First-principles data

1. LaAuOS (P4/nmm, no. 129): evGW@r2SCAN computed VBM–CBM gap 1.4 eV
2. Ra2LaSbO6 (R-3, no. 148), -1.5% strain applied along the [11-20] axis: HSE06+BSE index of refraction n at a wavelength of 589 nm accounting for electron-hole attraction 2.127
3. RbKAu2SeS (Amm2), -1% biaxial strain in the (001) plane: r2SCAN+SOC V/N 30 Å3/atom
4. Ag3AuSe2 (R32, no. 155), +2% strain applied along the [11-20] axis: PBEsol mean density of states in a window of roughly ±0.2 eV centred on EF 0.066 states/eV per atom, E(ε) − E(0) 0.631 meV/atom, uniaxial stress σ (positive in tension) 0.490 GPa
5. Ti4Fe (I4/m, no. 87), under biaxial strain of +1.6% in the (001) plane: HSEsol (remark: without LO-TO splitting) highest Γ-point phonon frequency 303 1/cm
6. CaMg2CdO4 (Cmmm, no. 65): r2SCAN+D3(BJ)-ATM electron effective mass m* 0.32 m₀
7. Cu3VS3Se (R3m, no. 160), +1.5% strain applied along the [11-20] axis: r2SCAN+SOC E(ε) − E(0) 0.834 meV/atom, uniaxial stress σ (positive in tension) 0.894 GPa
8. Pb3ZnS4 (P4/mmm, no. 123): PBEsol ΔEf -0.5 eV per atom